Calculated properties

r2SCAN+rVV10 run on (2×2)-O/Ru(0001) (1/4 ML O, hcp) with an additional 15.9 F nm⁻² adsorbed, 1.01 nm² slab cell (remark: a rebuilt layer, which a real surface needn't reach; from a provisional projection) finished: mean F-Ru ICOHP (added F bonded to 2 Ru) = -2.46 eV, mean F-Ru bond order ICOBI (added F bonded to 2 Ru) = 0.28